First-principles data

- La7Ir2Sn2 intermetallic [Imm2]: r²SCAN magnetization M 0.20 Bohr magnetons per atom
- CaFe3Ge2 (calcium iron germanide) [P63/mmc]: r²SCAN magnetization M 1.17 Bohr magnetons per atom
- NaCrZr2F11 (sodium chromium zirconium fluoride) [C2/m]: r2SCAN+U magnetization M 0.00 Bohr magnetons per atom
- BiFeCr2O8 (bismuth iron chromium oxide) [C2/m]: r2SCAN+U magnetization M 0.08 Bohr magnetons per atom